Calculated properties

crystal	space group	case	theory	remark	result	measured
CoCuAl (100) surface	P21/m, #11	11.5 Å slab	DFT (PBEsol)	-	mean density of states in a window of roughly ±0.2 eV centred on E_F 0.857 states/eV per atom; spin polarisation in the vicinity of the Fermi level -53.41 %; largest single-site spin moment (m_max) 1.375 Bohr magnetons	-
SrMgAg2Zn2 (11-20) surface	P-3m1, #164	9.0 Å slab	hybrid DFT (HSE06)	doubtful	mean density of states in a window of roughly ±0.2 eV centred on E_F 0.337 states/eV per atom	-
SrAl2H2 (11-20) surface	P-3m1, #164	6.8 Å slab	hybrid DFT (HSE06)	-	mean density of states in a window of roughly ±0.2 eV centred on E_F 0.401 states/eV per atom	-
CaCuSn (100) surface	P4/nmm, #129	6.7 Å slab	r2SCAN+D3(BJ)-ATM	doubtful	mean density of states in a window of roughly ±0.2 eV centred on E_F 0.597 states/eV per atom	-
Ti5NbCo6 (010) surface	Immm, #71	9.7 Å slab	hybrid DFT (HSE06)	-	mean density of states in a window of roughly ±0.2 eV centred on E_F 0.453 states/eV per atom	-
Y3PtAl3Ge2	P-62m, #189	-	DFT-LDA	-	mean density of states in a window of roughly ±0.2 eV centred on E_F 0.440 states/eV per atom	-
Pd2In3 (100) surface	P4/mbm, #127	10.9 Å slab	v2-sregTM	-	mean density of states in a window of roughly ±0.2 eV centred on E_F 0.437 states/eV per atom	-
MgSc2Zn	Fm-3m	(110) surface, 4.8 Å film	DFT (r2SCAN)	-	mean density of states in a window of roughly ±0.2 eV centred on E_F 1.027 states/eV per atom	-
TaAu5 (100) surface	C2/m, #12	11.9 Å slab	r2SCAN+SOC	-	mean density of states in a window of roughly ±0.2 eV centred on E_F 0.398 states/eV per atom	-
In2Sn7	P-31m	(10-10) surface, 4.9 Å film	DFT (PBEsol)	doubtful: the cells may differ in a second way, such as a distortion that only some of them made, so their differences needn't come from the stated change	mean density of states in a window of roughly ±0.2 eV centred on E_F 0.590 states/eV per atom	-
Sc5RuPd4 (110) surface	P4/mmm, #123	6.9 Å slab	hybrid DFT (HSE06)	doubtful	mean density of states in a window of roughly ±0.2 eV centred on E_F 0.546 states/eV per atom	-
CuGeP2 (110) surface	I-42d, #122	3.7 Å slab	hybrid DFT (HSE06)	-	mean density of states in a window of roughly ±0.2 eV centred on E_F 0.343 states/eV per atom	-
CaAuZn3 (100) surface	I4mm, #107	8.1 Å slab	hybrid DFT (HSE06)	-	mean density of states in a window of roughly ±0.2 eV centred on E_F 0.358 states/eV per atom	-
Ag2Cu5	R-3m, #166	-	DFT (r2SCAN)	-	mean density of states in a window of roughly ±0.2 eV centred on E_F 0.276 states/eV per atom	-
Heusler ScPd2In (110) surface	Fm-3m, #225	9.2 Å slab	HISS	-	mean density of states in a window of roughly ±0.2 eV centred on E_F 0.324 states/eV per atom	-
RhPd5	P4/mmm, #123	-	r2SCAN+D3(BJ)-ATM	-	mean density of states in a window of roughly ±0.2 eV centred on E_F 1.860 states/eV per atom	-
Ba2Mg2Ga (001) surface	C2/c, #15	11.2 Å slab	r2SCAN+D3(BJ)	-	mean density of states in a window of roughly ±0.2 eV centred on E_F 0.737 states/eV per atom	-
TaW4Mo	P21/m	(001) surface, 15.5 Å film	r2SCAN+rVV10	-	mean density of states in a window of roughly ±0.2 eV centred on E_F 0.491 states/eV per atom	-
PtNiZn3 (001) surface	C2/c, #15	8.6 Å slab	DFT (r2SCAN)	-	mean density of states in a window of roughly ±0.2 eV centred on E_F 0.380 states/eV per atom	-
SrPdSb	-	thin film exposing the (11-20) face, approximately 9 Å thick, indexed in the ordered unit cell, with P on the outermost Sb sites	DFT (PBEsol)	-	mean density of states in a window of roughly ±0.2 eV centred on E_F 0.785 states/eV per atom	-
Hf3Fe2In (101) surface	P4/mmm, #123	11.7 Å slab	hybrid DFT (HSE06)	-	mean density of states in a window of roughly ±0.2 eV centred on E_F 0.402 states/eV per atom	-
VW3Cr4 (110) surface	P4/mmm, #123	10.5 Å slab	DFT (r2SCAN)	-	mean density of states in a window of roughly ±0.2 eV centred on E_F 0.802 states/eV per atom	-
CoNi	Pnma, #62	-	hybrid DFT (HSE06)	-	mean density of states in a window of roughly ±0.2 eV centred on E_F 0.461 states/eV per atom; spin polarisation in the vicinity of the Fermi level -53.33 %; largest single-site spin moment (m_max) 2.144 Bohr magnetons	CoNi (Fm-3m): ordered moment 1.8 μB (for Co, neutron diffraction)
PdZn3	Pm-3m, #221	-	r2SCAN+rVV10	-	mean density of states in a window of roughly ±0.2 eV centred on E_F 0.273 states/eV per atom; Fermi velocity averaged over the Fermi surface 12.28 10⁵ m/s	-
VW	P4/nmm, #129	-	DFT-LDA	-	mean density of states in a window of roughly ±0.2 eV centred on E_F 0.849 states/eV per atom; Fermi velocity averaged over the Fermi surface 5.161 10⁵ m/s	-
ordered Ba0.5Ca0.5 (001) surface	P4/nmm, #129	9.0 Å slab	HISS	-	mean density of states in a window of roughly ±0.2 eV centred on E_F 1.073 states/eV per atom	-
IrRhIn2	Fm-3m, #225	-	hybrid DFT (HSE06)	-	mean density of states in a window of roughly ±0.2 eV centred on E_F 0.423 states/eV per atom; Fermi velocity averaged over the Fermi surface 4.835 10⁵ m/s	-
Ba6IrPt	R-3	(11-20) surface, 11.4 Å film	DFT (r2SCAN)	-	mean density of states in a window of roughly ±0.2 eV centred on E_F 0.945 states/eV per atom	-
CaAu4Ag2	I4/mmm	(101) surface, 12.8 Å film	DFT (PBEsol)	-	mean density of states in a window of roughly ±0.2 eV centred on E_F 0.313 states/eV per atom	-
SrPtGa (11-20) surface	P-6m2, #187	8.6 Å slab	MGGAC	doubtful	mean density of states in a window of roughly ±0.2 eV centred on E_F 0.507 states/eV per atom	-
MgLa3Al2	P4/mmm	(110) surface, 7.9 Å film	WC	-	mean density of states in a window of roughly ±0.2 eV centred on E_F 1.076 states/eV per atom	-
Y4SiSe3 (100) surface	I4/mmm, #139	8.6 Å slab	r2SCAN+SOC	doubtful	mean density of states in a window of roughly ±0.2 eV centred on E_F 0.314 states/eV per atom	-